First-principles data

crystal  space group  case  method  remark  average ε∞  long-wavelength index of refraction (isotropic average)
Rb2TeS2  Cmc21, orthorhombic  biaxial ε∥ = +2%, (001) plane  DFT (PBEsol)  doubtful  6.426  2.535
ordered Hf0.5Ti0.5SiS4  I-4m2, tetragonal  -0.75% axial strain in the [100] direction  DFT (PBEsol)  doubtful  11.23  3.351